DFT results

Task: estimate the r2SCAN+rVV10 with HSE06 band edges result for a nickel self-interstitial (Ni_i) in O1-NiO2.
Answer: ε(2+/4+) − E_v 0.40 eV and E_c − ε(2+/4+) 2.09 eV

Q: What does r2SCAN with HSE06 band edges give for N on Se's site in CdAl4As4Se (R3m)?
A: The ε(-/0) − E_v is 0.09 eV and the E_c − ε(-/0) is 2.15 eV.

Task: estimate the r2SCAN with HSE06 band edges result for magnesium substituting for copper (Mg_Cu) in orthorhombic KCuZrSe3 (No. 63).
Answer: ε(0/+) − E_v 1.01 eV and E_c − ε(0/+) 0.00 eV

Q: What does r2SCAN meta-GGA give for a silicon vacancy neighboring phosphorus substituting for silicon (V_Si–P_Si) in zircon-type HfSiO4 (remark: P_Si–v_Si(-3) may not be converged; P_Si–v_Si can rearrange into a lower defect)?
A: The ε(3-/0) − E_v is 1.92 eV.

Task: estimate the HSE06 hybrid DFT result for a tellurium vacancy (V_Te) in orthorhombic IrPTe (No. 61).
Answer: ε(2-/-) − E_v 1.45 eV and E_c − ε(2-/-) 0.08 eV

Task: estimate the r2SCAN with HSE06 band edges result for chromium substituting for copper (Cr_Cu) in monoclinic Cu3POSe3 (No. 8) (at (0.17, 0.28, 0.59) on the 4b Wyckoff position).
Answer: ε(0/+) − E_v 0.61 eV and E_c − ε(0/+) 0.66 eV

Q: What does r2SCAN+rVV10 with HSE06 band edges give for a potassium antisite on the lanthanum site (K_La) in rhombohedral KLaS2 (No. 166)?
A: The ε(2-/-) − E_v is 1.14 eV and the E_c − ε(2-/-) is 2.35 eV.

Task: estimate the HSE06 hybrid DFT result for a nitrogen vacancy (V_N) in monoclinic InAl7N8 (No. 8) (at (0.03, 0.27, 0.19) on the 4b Wyckoff position) (remark: further charges may be stable).
Answer: ε(2+/3+) − E_v 0.21 eV, E_c − ε(2+/3+) 4.34 eV, ε(+/2+) − E_v 0.40 eV, E_c − ε(+/2+) 4.15 eV, ε(0/+) − E_v 3.78 eV and E_c − ε(0/+) 0.77 eV